Calculated properties

[SevenNet-0 (machine-learned potential)] monoclinic BiSc6InN8 (space group C2/m): lowest zone-centre optic mode frequency (negative when imaginary) = 99.50 cm^-1
[PET-OMat-S (machine-learned potential)] hexagonal-diamond Ge (space group P63/mmc): lowest zone-centre optic mode frequency (negative when imaginary) = 50.62 cm^-1
[PET-OMat-S (machine-learned potential)] rhombohedral Hg7Se2Te5 (space group R3m): lowest zone-centre optic mode frequency (negative when imaginary) = 14.12 cm^-1
[PET-OMat-S+D3(BJ) (machine-learned potential)] hexagonal Al2SeS (space group P-6m2): lowest zone-centre optic mode frequency (negative when imaginary) = 26.47 cm^-1
[MACE-MPA-0 (machine-learned potential)] tetragonal TiO2 (space group P42/mnm), on the lattice of SnO2: lowest zone-centre optic mode frequency (negative when imaginary) = -325.2 cm^-1
[DFT (PBE)] HAlO2 (space group Pmn21), at 10 GPa: lowest zone-centre optic mode frequency (negative when imaginary) = 282.9 cm^-1, mean high-frequency relative permittivity = 3.181, static refractive index n(0) averaged over directions = 1.784; vs expt.: HAlO2 (boehmite, Cmcm) at ambient pressure: refractive index = 1.65 (at 589 nm)
[SevenNet-l3i5 (machine-learned potential)] trigonal MnVAsSb (space group P3m1): lowest zone-centre optic mode frequency (negative when imaginary) = 129.4 cm^-1
[SevenNet-l3i5 (machine-learned potential)] cubic BaSrZr2O6 (space group Fm-3m): lowest zone-centre optic mode frequency (negative when imaginary) = -136.3 cm^-1